crystal, space group, functional, remark, "product ρλ of resistivity and mean free path (constant mean free path, along a) [×10⁻¹⁶ Ω m²]", "product ρλ of resistivity and mean free path (constant mean free path, along b) [×10⁻¹⁶ Ω m²]", "product ρλ of resistivity and mean free path (constant mean free path, along c) [×10⁻¹⁶ Ω m²]", "product ρλ of resistivity and mean free path (constant mean free path, averaged over directions) [×10⁻¹⁶ Ω m²]"
LiRh3, Imm2, RPBE, not checked against measurements, 4.86, 9.90, 7.18, 6.73